According to DFT-PBEsol, Ga₂SSe₂ (Cm, #8) has an orientationally averaged effective hole mass (harmonic average) of 0.757 m0, a GH of 21.16 GPa, an E_VRH of 52.28 GPa, a Poisson's ratio (Voigt–Reuss–Hill average) of 0.236 and a polycrystalline longitudinal elastic wave velocity vl of 3.610 km/s.
At the MS2 level, ordered LiNbSe₁.₅Te₀.₅ (P3m1, #156) shows an orientationally averaged effective hole mass (harmonic average) of 0.727 m0.
At the mBEEF level, ordered Ba₃Mo₀.₅W₀.₅O₆ (R-3, #148) (remark: doubtful) shows an orientationally averaged effective hole mass (harmonic average) of 4.438 m0.
At the DFT-r2SCAN level, Mg₂ZnC₃N₆ (C2/m, #12) shows an orientationally averaged effective hole mass (harmonic average) of 0.998 m0, an ω_max(Γ) of the simulation cell of 2120 cm-1 and an enthalpy of mixing ΔH_mix from the R-3m end members MgCN₂ and ZnCN₂ of 0.879 meV atom⁻¹.